Calculated properties

rVV10 run on TiVMn2S8 (P-1), P-1-type order, 33% pairs of dissimilar atoms (remark: doubtful) finished: volume = 18 Å³/atom
PET-OMat-S (machine-learned potential) run on Na3CrI6 (P-31c) finished: stiffness matrix element C44 = 4.93 GPa, νH = 0.329, polycrystalline longitudinal sound velocity = 2.197 km/s, vt (polycrystal) = 1.110 km/s, Debye characteristic temperature from elastic data = 110.3 K
r2SCAN+SOC run on YGaGe (P63/mmc) finished: volume = 21 Å³/atom
optPBE-vdW run on Rb2MgCl2Br2 (I4/mmm) finished: Debye characteristic temperature from elastic data = 182.9 K
HSE06 run on ScMnGe (I4/mmm) finished: calculated bandgap energy = 0.0 eV
HSE06 run on Cu2HgGeTe4 (Ama2) (remark: doubtful: it includes the strain energy of another functional's geometry) finished: energy relative to the I-42m ordering = 83.14 meV atom⁻¹
GW (G0W0 from HSE06) run on Mg2AgAlTe4 (I-42m), -0.5% (100) biaxial strain finished: calculated Eg (direct) = 3.175 eV
r²SCAN run on Ca2HfO4 (I4/mmm) finished: average nearest-neighbor distance = 2.081 angstrom, lattice constant a = 4.053 angstrom, lattice parameter c = 12.05 angstrom, mean bond length between the Hf site and its 6 nearest neighbours = 2.042 angstrom
TM run on Zr3PtPdNiCd3 (P-62m), lattice fixed to that of Zr3PtPdNiAl3 finished: electronic density of states near the Fermi level (within about 0.4 eV) = 0.715 states/eV per atom
r2SCAN+D3(BJ)-ATM run on Rb2TeSeS4 (P1), uniaxial ε_[001] = +2.4%, ε⊥ = 0 finished: effective mass of electrons = 0.79 m_0
SCAN run on aluminum phosphide (F-43m), lattice fixed to that of AlAs finished: effective mass of electrons = 0.34 m_0
rVV10 run on Pd2TeSeO6 (Cm), uniaxial [010] strain of +1% finished: lattice constant a = 8.045 angstrom, lattice parameter b = 7.187 angstrom, lattice parameter c = 6.471 angstrom, theoretical density = 5.642 g cm⁻³, average nearest-neighbor distance = 1.883 angstrom, d_min(Se–first shell) = 1.738 angstrom
MACE-MPA-0 (machine-learned potential) run on Sc2GaAlN4 (I-4), uniaxial [110] strain of -3% finished: E_strain = 5.002 meV atom⁻¹, uniaxial stress (tension positive) = -4.342 GPa
PBEsol run on Mn2Ag2AsS6 (C2) finished: electronic density of states near the Fermi level (within about 0.4 eV) = 0.543 states/eV per atom, spin polarization near EF = -37.54 %
PBEsol run on Cu2Al9 (P21/c), [010], [100] shear strain component = +6.75% (remark: doubtful) finished: E_strain = 7.660 meV atom⁻¹
PET-OMat-S (machine-learned potential) run on WTaMoRu5 (Cm) finished: volume = 15 Å³/atom